Calculated properties

## orthorhombic TaNi₃ (001) on cubic Mg₃NF₃ (100)
r2SCAN+rVV10 results
shortest interatomic distance across the interface: 2.01 angstrom
interface dipole potential step ΔV: 1.89 eV

## Fm-3m Au(100) on Fd-3m Ge(100)
r2SCAN+rVV10 results
shortest interatomic distance across the interface: 2.52 angstrom
interface dipole potential step ΔV: 0.53 eV

## tetragonal Nb₅Te₄ (110) on orthorhombic GeSe (100)
r2SCAN+rVV10 results
shortest interatomic distance across the interface: 2.94 angstrom
interface dipole potential step ΔV: -0.16 eV

## hexagonal ScB₂ (0001) on rhombohedral InSe (0001)
r2SCAN+rVV10 results
shortest interatomic distance across the interface: 2.53 angstrom
interface dipole potential step ΔV: -1.28 eV

## orthorhombic Cu₂GeTe₃ (010) on rhombohedral AgScO₂ (01-12)
r2SCAN+rVV10 results
shortest interatomic distance across the interface: 2.03 angstrom
interface dipole potential step ΔV: 0.49 eV

## P4/mmm CoPt(100) on Cmcm La3TaO7(001)
r2SCAN+rVV10 results
shortest interatomic distance across the interface: 1.87 angstrom
interface dipole potential step ΔV: 1.05 eV

## Fm-3m Ir2P(110) on R-3m NaInSe2(10-14)
r2SCAN+rVV10 results
shortest interatomic distance across the interface: 2.50 angstrom
interface dipole potential step ΔV: 1.26 eV

## P213 PtAl(110) on P63mc CdSe(11-20)
r2SCAN+rVV10 results
shortest interatomic distance across the interface: 2.35 angstrom
interface dipole potential step ΔV: -0.37 eV

## fluorite-type DyH₂ (111) on zircon-type TbAsO₄ (100)
r2SCAN+rVV10 results
shortest interatomic distance across the interface: 2.32 angstrom
interface dipole potential step ΔV: -0.35 eV

## γ′-Cu₃Al (100) on trigonal MgBe₂N₂ (0001)
r2SCAN+rVV10 results
shortest interatomic distance across the interface: 2.04 angstrom
interface dipole potential step ΔV: 1.42 eV

## hexagonal WC (10-10) on orthorhombic Ca₂SnO₄ (111)
r2SCAN+rVV10 results
shortest interatomic distance across the interface: 1.43 angstrom
interface dipole potential step ΔV: 2.32 eV

## Pm-3m MgPd(110) on F-43m SiC(110)
r2SCAN+rVV10 results
shortest interatomic distance across the interface: 2.30 angstrom
interface dipole potential step ΔV: -0.39 eV

## monoclinic TaSe₃ (10-1) on tetragonal SrAu₂O₄ (100)
r2SCAN+rVV10 results
shortest interatomic distance across the interface: 2.39 angstrom
interface dipole potential step ΔV: -0.75 eV

## hexagonal Sc₅Ge₃ (0001) on rhombohedral Ba₂NF (0001)
r2SCAN+rVV10 results
shortest interatomic distance across the interface: 2.03 angstrom
interface dipole potential step ΔV: 1.85 eV

## hexagonal NbN (10-10) on cubic HfO₂ (111)
r2SCAN+rVV10 results
shortest interatomic distance across the interface: 1.98 angstrom
interface dipole potential step ΔV: 0.05 eV

## fcc Pt (100) on cubic CoAl₂O₄ (100)
r2SCAN+rVV10 results
shortest interatomic distance across the interface: 2.07 angstrom
interface dipole potential step ΔV: 1.04 eV